Calculated properties

TiBi2 (I4/mcm) by r²SCAN+rVV10 (remark: doubtful: it includes the strain energy of another functional's geometry) -> formation energy from the elements -0.18 eV/atom
vanadyl molybdate (VMoO$_{5}$) (#85) by WC (remark: doubtful: it includes the strain energy of another functional's geometry) -> formation energy from the elements -2.14 eV/atom
Be2SnSiSb2As2 (P1) by MS1 -> formation energy from the elements -0.08 eV/atom
PtAu15 (P-6m2) by PBEsol -> formation energy from the elements 0.01 eV/atom
Cr$_{2}$Mo$_{3}$N$_{8}$W$_{3}$ (#156) by PBEsol -> formation energy from the elements -0.54 eV/atom
Bi4SnSiO10 (Cm) by PBEsol -> formation energy from the elements -1.66 eV/atom
Ag$_{6}$NbSbSe$_{6}$Te$_{2}$ (#160) by PBEsol -> formation energy from the elements -0.11 eV/atom
HfInNiPt (#216) by HSE06 (remark: doubtful: it includes the strain energy of another functional's geometry) -> formation energy from the elements -0.74 eV/atom
Al$_{3}$As$_{6}$Ga$_{2}$In$_{3}$P$_{2}$ (#8) by PBEsol -> formation energy from the elements -0.31 eV/atom
Cd$_{3}$Hg$_{2}$Se$_{2}$Te$_{3}$ (#8) by PBEsol -> formation energy from the elements -0.32 eV/atom
Au2SiO3 (Cc) by LDA (remark: doubtful: it relaxed to a cell whose proportions differ from the given one's by over 8%) -> formation energy from the elements -1.32 eV/atom
GeMo (#198) by LAK (remark: doubtful: it includes the strain energy of another functional's geometry) -> formation energy from the elements -0.03 eV/atom
AsIn$_{5}$NP$_{2}$Sb (#6) by optB88-vdW (remark: doubtful: it includes the strain energy of another functional's geometry) -> formation energy from the elements -0.02 eV/atom
Ga$_{2}$HfZr$_{2}$ (#127) by r²SCAN-L -> formation energy from the elements -0.55 eV/atom
MgTe$_{4}$Y$_{2}$ (#12) by LDA (remark: doubtful: it includes the strain energy of another functional's geometry) -> formation energy from the elements -1.24 eV/atom
NbTi$_{8}$ (#139) by r2SCAN -> formation energy from the elements 0.08 eV/atom